Formula & Symmetry & Theory & Remark & Effective mass of electrons [m_e] \\
\hline
Fe2 Os1 P8 Ru1 & C2/m & PBEsol+U & - & 0.88 \\
Ag4 In1 O8 Y3 & R-3m & r2SCAN & - & 0.56 \\
Br3 Cl3 Rb2 Te1 & Cm & r2SCAN & doubtful & 0.54 \\
SrCdF4 & I41/a & vdW-DF2 & - & 0.54 \\
HfSeH2 & R-3m & r2SCAN+D3(BJ) & - & 0.50 \\
Ag1 Au3 Cs6 I2 & I4mm & PBEsol & - & 0.33 \\
Ca1 Ge1 In4 O8 & R3m & HSE06 & - & 1.16 \\
KPbSb & P63mc & PBEsol & doubtful: the gap is so narrow that the bands may be inverted & 0.23 \\